Computed values

Q: What does HSE06+D3 give for a sheet of Sn$_{2}$CdI$_{6}$ [C2/m] (1 ML)?
A: The energy of cleavage is 0.12 J m-2.

Task: estimate the HSE06 result for the (10$\bar{1}$0) surface of Sn$_{2}$In$_{3}$PdCa$_{3}$ [P$\bar{6}$2m] (19.6 Å thick) (remark: doubtful: it includes the strain energy of another functional's geometry).
Answer: specific surface energy 0.79 J m-2